First-principles data

Within r²SCAN+U, KLiCa2Mg2Mn2V2(PO4)6 (P1) is found to have a calculated E$_{gap}$ of 2.22 eV.
Within HSE06 hybrid DFT, the zinc nickel oxide Zn$_2$NiO$_4$ (P4$_1$22, no. 91) is found to have a calculated E$_{gap}$ of 2.20 eV.
Within HSE06 hybrid DFT, BeSiN2 (Pmc21) is found to have a calculated E$_{gap}$ of 5.62 eV.
Cu3 La4 O6 P3 Y2 (Cmc2$_1$, no. 36) was studied in HSE06 hybrid DFT, where its calculated E$_{gap}$ equals 1.18 eV.
CuIn23Sb8S48 (Pm) was studied in HSEsol, where its calculated E$_{gap}$ equals 0.84 eV.
Within r²SCAN+rVV10, the beryllium tungsten nitride Be$_3$WN$_4$ (I$\bar{4}$2m, no. 121) is found to have a calculated E$_{gap}$ of 3.55 eV.
Within r²SCANh, Cu1 O48 Re1 Sr23 W7 (P1, no. 1) is found to have a calculated E$_{gap}$ of 2.00 eV.
Within HSE06 hybrid DFT, the gadolinium lutetium aluminum oxide GdLu$_2$Al$_5$O$_{12}$ (I4$_1$/acd, no. 142) is found to have a calculated E$_{gap}$ of 6.28 eV.